crystal & system & theory & remark & result \\
\hline
TiSi$_{2}$O$_{6}$ (amorphous) & one H2O molecule & r2SCAN+rVV10 & not checked against measurements; a learned potential made the glass & solution energy at the lowest site (from the free gas, negative if bound, median over 5 cells) -1.13 eV; solution energy at the lowest site with zero-point energy (from the free gas, negative if bound, median over 5 cells) -1.00 eV \\
LaAlO$_{3}$ (amorphous) & one H2 molecule & r2SCAN+rVV10 & not checked against measurements; a learned potential made the glass; in some cells a lower site may be missing, or a structure isn't fully relaxed & solution energy at the lowest site (from the free gas, negative if bound, median over 5 cells) -0.01 eV; solution energy at the lowest site with zero-point energy (from the free gas, negative if bound, median over 5 cells) 0.13 eV \\
amorphous MgAl2O4 & one H2O molecule & r2SCAN on r2SCAN+rVV10 geometries & not checked against measurements; a learned potential made the glass; for the intact gas, which may also react with the glass & solution energy at the lowest site (from the free gas, negative if bound, median over 5 cells) -0.39 eV \\
amorphous As2Se3 & one He atom & PBE0-D3(BJ) on r2SCAN+rVV10 geometries & not checked against measurements; a learned potential made the glass & solution energy at the lowest site (from the free gas, negative if bound, median over 5 cells) 0.00 eV \\
amorphous SiO2 with one OH group to six Si (modelled as Si36O75H6) & one NO molecule & r2SCAN+rVV10 & not checked against measurements; the glass is a bond-switching model; the search can miss sites where the gas takes an electron or reacts & solution energy at the lowest site (from the free gas, negative if bound, median over 5 cells) -0.36 eV; solution energy at the lowest site with zero-point energy (from the free gas, negative if bound, median over 5 cells) -0.33 eV \\
amorphous Si$_{40}$O$_{70}$ (SiOₓ, x = 1.75) & one He atom & r2SCAN+rVV10 & not checked against measurements; the glass is a bond-switching model; in some cells a structure isn't fully relaxed & solution energy at the lowest site (from the free gas, negative if bound, median over 5 cells) -0.04 eV; solution energy at the lowest site with zero-point energy (from the free gas, negative if bound, median over 5 cells) -0.03 eV \\